Simulation summary

compound	space group	case	method	remark	result
decomposition of surface-bound CH3CH2CH2CH2 to surface-bound CH3CH2CH2CH and hydrogen adatom on W(110)	-	-	rev-vdW-DF2	not checked against measurements	energy change of the surface reaction, each species adsorbed on its own -0.54 eV
amorphous Si3N4 surface with 4.3 NH2 and 4.3 NH groups per nm²	-	surface N atom (bonded to 2 H and Si, and to B of the adsorbate; 0.9 Å below the adsorbate-free surface's top heavy atom) beside intact adsorbed BF3, coverage 0.86 per nm²	r²SCAN+rVV10	one small patch, and a learned potential made the glass; the surface is metastable, as it has a lower form	nitrogen–hydrogen bond length 1.02 Å; nitrogen–silicon bond length 1.84 Å; nitrogen–boron bond distance to the adsorbate 1.63 Å
diamond cubic Si	Fd-3m	C on Si's site next to a vacancy of Si, net spin 0 μB at charge 0 and 1 μB at charge -1	HSE06 hybrid DFT	the spin is unsure; may be a broken-symmetry spin state	(−/0) acceptor level above the valence band 0.61 eV; (−/0) acceptor level below the conduction band 0.53 eV
overall reaction TaI5(g) + (13/4) SiH3CH3(g) = TaSi2(s) + (5/4) SiI4(g) + (13/4) H2(g) + (13/4) CH4(g)	-	-	ωB97M-V with measured sublimation enthalpies and rev-vdW-DF2's formation energy of the solid	this method missed its lab check	ΔH_r at 298 K -3.10 eV
amorphous SiO2 film surface with an areal OH density of 4.1/nm²	-	reaction O-H* + Ru(EtCp)2 → O-Ru(EtCp)* + EtCpH (Ru(EtCp)2 = bis(ethylcyclopentadienyl)ruthenium) at a full inhibitor layer of butanoic acid (bound by nPrCOOH + OH* → C4H7O2* + H2O; 3.4 per nm²), 1.45 nm² cell	ωB97M-V//r²SCAN+rVV10	not checked against measurements; a higher saddle may lie on the way; one patch of a glass that a learned potential made; the slab has a lower form	transition-state energy relative to the separated reactants 3.20 eV; activation barrier from the adsorbed state 4.19 eV
Ag substituting for one Ru atom 3.9 Å beneath the stepped Ru(10-15) surface	-	-	r²SCAN+rVV10 on rescaled rev-vdW-DF2 geometries	the same calculation in rev-vdW-DF2 missed its lab check on pure metals	Ag_Ru defect formation energy with chemical potentials from solid Ag and solid Ru 1.75 eV
F loss from Ta(NH3)F3* to give Ta(NH3)F2* and F* on the N-terminated (10-11) facet of epsilon-TaN	-	-	harmonic transition-state theory on r²SCAN+rVV10//rev-vdW-DF2	the same calculation in rev-vdW-DF2 missed its lab check on barriers; the barrier may be too low, as DFT didn't follow the whole path	base-10 logarithm of the forward reaction rate constant in s⁻¹ at 200 °C 10.0; base-10 logarithm of the forward reaction rate constant in s⁻¹ at 300 °C 10.6; base-10 logarithm of the forward reaction rate constant in s⁻¹ at 400 °C 11.1; log10 of the backward rate constant in site⁻¹ s⁻¹ at 300 °C and unit coverages 4.0
amorphous HfF4	-	reaction Hf(CO)* + CO(g) → Hf(CO)2* at a top Hf atom (originally bonded to 6 F), 1.39 nm² cell	RPBE//r²SCAN+rVV10	not checked against measurements; a state may be metastable; one site of one small amorphous model	energy of reaction for ligand uptake 0.61 eV
F on O's site in amorphous In-Ga oxide (In:Ga = 1:5)	-	at an O site originally bonded to Ga at 1.91 Å, Ga at 2.06 Å, Ga at 2.07 Å, In at 2.33 Å	r2SCAN meta-GGA	a learned potential made the glass; not checked against measurements; one site in one model; in a larger cell the conduction band may take its electrons	(−/+) transition level below the conduction band -0.86 eV
isolated system of one neutral phosphorus atom and one neutral gallium atom	-	lowest electronic state found, relative to the separate atoms	scalar-relativistic r²SCAN	not checked against measurements	two-body interaction energy at 1.8 Å separation -0.348 eV; two-body interaction energy at 2 Å separation -1.821 eV
SiF4 on TiN(111) terminated by a complete O layer in the following N positions, with H on one third of the O	-	coverage 1.08 per nm², intact	vdW-DF2	not checked against measurements; an idealized termination	adsorption energy (negative if bound) -0.49 eV
hydrogenated amorphous silicon carbonitride (a-SiCN:H, 21 at.% H, Si46N32C26H28 cell)	-	reaction Si-H + NH3 → Si-NH2 + H2 of one molecule with one Si-H bond, at one 1.49 Å bond picked for a low product, with the attacked Si bonded to 1 H, 2 N and 1 C, and the leaving H to 1 Si	r²SCAN+rVV10	the glass is a bond-switching model; this glass's gap and easiest reactions may be those of defects	ΔZPE of the pre-reaction complex (vs. free molecule + bare glass) 0.07 eV; zero-point energy correction to the transition-state energy relative to the free gas and the empty glass -0.04 eV; vibrational zero-point term in the reaction energy (starting from the free molecule and the gas-free glass, ending with the by-product as free gas) -0.17 eV
amorphous InGaZnO4	-	In atom (with a share of the trapped electrons; neighbours O at 2.09, 2.18, 2.28 and 2.44 Å; nearest metal Zn at 2.54 Å; 4.86 Å from the defect) at an O vacancy holding one H (charge -1; as H on metal; the missing O was bonded to 1 Ga and 3 Zn; nearest metals Zn at 1.8 Å, Zn at 1.9 Å, Zn at 2.0 Å, Ga at 3.0 Å and In at 3.3 Å)	LAK ΔSCF on r²SCAN geometries	not checked against measurements; a learned potential made the glass; it may ionize in a larger cell; metals trap two of the electrons, and in HSE06 such forms are almost never as stable as charge +1; without the cell's charged background, about 0.2 eV higher per unit of positive charge	ΔE_B(In 3d) with respect to the pristine-film In average -0.82 eV
the third transition state in the aqueous cleavage of the Si-N bond of Si(NH2)3-NHSiH3 (a cluster model of silicon nitride) by water (helped by NH4⁺)	-	3 further explicit waters, etchant at 1 mol/L, associative path; at this point: H transfer	B3LYP-D4/C-PCM	-	Si–N_LG distance (LG: leaving group) 1.772 Å; absolute value of the imaginary frequency 802 cm-1
cyclo[CH2CH2CH2CH2CH2CH2CHCH] adsorbed on Cu(111)	-	-	detailed balance with unit sticking on rev-vdW-DF2	this method missed its lab check on binding energies	log10(k_d/s⁻¹) for desorption at 200 °C 9.1; log10(k_d/s⁻¹) for desorption at 300 °C 10.5; log10(k_d/s⁻¹) for desorption at 400 °C 11.4
NiCl2 surface with (10-14) orientation	-	reaction Ni* + 2 Cl* + 2 H(Me2amd)(g) → Ni vacancy + Ni(Me2amd)2(g) + 2 HCl(g) (Me2amd = N,N'-dimethylacetamidinate) at a top Ni atom (originally bonded to 5 Cl), 1.44 nm² cell	rev-vdW-DF2//r²SCAN+rVV10	r2SCAN+rVV10 missed its lab check on which materials etch; its electronic state is in doubt	energy of the overall reaction per atom removed 2.67 eV
Al	Fm-3m, no. 225	in biaxial tension in (111), equal strains in the plane, free along its normal	r2SCAN meta-GGA	not checked against measurements	biaxial σ_ideal (true stress, first peak) 8.43 GPa; biaxial engineering strain ε_peak corresponding to the peak stress 12 %; ideal strength normalized by the biaxial modulus 0.049
α-Al2O3	R-3c, no. 167	C–H defect pair (C_Al–H_i), charge +1, spin 1/2, about C1 symmetry, nucleus: H with 1 O at 0.98 Å, part of the defect, 2.16 Å from the atom with the most spin	HSE06 hybrid DFT	this charge is never the stable one	¹H isotropic hyperfine coupling constant 0.18 MHz; axial component b of the ¹H hyperfine tensor (with A∥ = a + 2b) 4.01 MHz; integrated spin magnetization in the atom's Voronoi volume 0.007 electrons
AlN	P63mc	wurtzite structure, in tension along [10-10], other stresses relaxed	r2SCAN meta-GGA	-	energy relative to the unstrained structure at 15% tensile strain 221.2 meV/atom; energy relative to the unstrained structure at 15.6% tensile strain 237.0 meV/atom
Mg adatom on free-standing graphene with a F-passivated six-atom pore (one ring missing), one F on each of the 6 rim atoms	-	-	RPBE on r²SCAN+rVV10 geometries	not checked against measurements; a lower state that displaces an atom of the sheet isn't counted	cross-layer diffusion barrier from the global-minimum site 0.99 eV
monoclinic (P21/c) ZrO2 with Y on 6.25% of the cation sites and compensating vacancies on 1.56% of the O sites	-	stress-free, one quasi-random Zr30Y2O63 cell	HSE06 hybrid DFT	not checked against measurements	calculated band gap E_g (counting any defect levels) 5.22 eV
Al(C2H5)* → Al* + C2H5* on the Al/Sc-terminated Al3Sc(111) surface	-	-	RPBE//rev-vdW-DF2	-	E_TS − E_IS, with the adsorbed reactant as initial state 1.38 eV
Pd5TlAs	P4/mmm, no. 123	r2SCAN structure	HSE06 + Boltzmann transport with a constant relaxation time	the same calculation in r2SCAN missed its lab check on Hall coefficients for a constant mean free path; a component's sign depends on the scattering that is assumed	low-field Hall coefficient R_0 for H ∥ a at T = 295 K 2.80 ×10⁻¹⁰ m³/C; low-field ordinary Hall coefficient R_H at 295 K for B ∥ c 3.99 ×10⁻¹⁰ m³/C; directional mean of the ordinary Hall coefficient for ω_cτ ≪ 1 at 295 K (R_H < 0 for electrons) 3.19 ×10⁻¹⁰ m³/C
4H-SiC	-	Cl substitutional on C (Cl_C), 4H polytype, charge 0, spin 1/2, on the hexagonal site of C, about Cs symmetry, nucleus: C with 4 Si at 1.83 to 1.91 Å, 1.83 Å from the atom with the most spin, mean of 2 alike	r²SCAN on HSE06 geometries	in a test radical the isotropic part was over 25% off the all-electron value	A_iso(¹³C) 29.3 MHz; dipolar part of the ¹³C hyperfine interaction, (A∥ − A_iso)/2 2.51 MHz